Crystal  Symmetry  Case  Theory  Magnetization M [μB per atom]
VCrO2Cl2  -  2D slab  RPBE+U  0.83
Mn2Fe3  No. 69  (010)-oriented surface, film thickness 7.8 Å  PBEsol  1.81
CrTi3ZrN5  No. 107  (110)-oriented surface, film thickness 8.6 Å  HSE06  0.30
CrNbSe4  No. 31  -  WC  0.41
Fe3Ni2  Immm  (001) surface, 6.7 Å film  vdW-DF-cx  1.89
CrAu4  I4/m  -  PBE  0.78
ZrTi3VN5  I4mm  (110) surface, 4.3 Å film  r2SCAN  0.19
fcc Ni  -  (111)-oriented surface, film thickness 10.2 Å  WC  0.65